Calculated properties

With rev-vdW-DF2, we obtain for an ordered monolayer of the silanetriol C11H26O3Si (O-H* + R-Si(OH)3 → O-Si(OH)2R* + H2O, R = undecyl) on OH/NH-terminated β-Si₃N₄(0001) (6.0 and 6.0 nm⁻², respectively) (Γ = 2 molecules nm⁻², 1/cell) (remark: this kind of calculation missed its lab check; the silanes aren't cross-linked) a monolayer thickness (top atom of the uncoated surface to top atom of the molecules, excluding H) of 7.3 angstrom.